At the DFT-r2SCAN level, InAlBi2 [R3m] (on the lattice of InAlSb2) (remark: without LO-TO splitting) shows a highest optical phonon frequency at Γ of 317 cm-1.
At the DFT (LDA) level, Al₂RuW [I4/mmm, tetragonal] shows a V/N of 14.2 A^3/atom.
At the HSE06+BSE level, In2Ge2O7 [Fd-3m] shows a n(589 nm) with excitonic effects of 2.051.
At the DFT-HSE06 level, CoMnSi₄ [P4/mmm, tetragonal] (constrained to the MnOsSi₄ lattice) shows a theoretical bandgap energy of 0.00 eV.
At the PET-OMat-S (machine-learned potential) level, Au3Ga2 [P-3m1] shows a formation energy of -0.18 eV atom⁻¹.
At the MS1 level, BiAlO₃ [C2/m, monoclinic] (+1% biaxial strain parallel to (001)) shows an energy relative to the unstrained structure of 0.906 meV atom⁻¹ and a mean biaxial stress (tension positive) of 1.655 GPa.
According to AM05, Zn₂Zr₂CdMg [Imma, orthorhombic] has a DOS near EF (about ±0.4 eV) of 0.552 states/eV per atom.
According to optB88-vdW, Al₂ZnPdSr [I4mm, tetragonal] has a theoretical bandgap energy of 0.00 eV.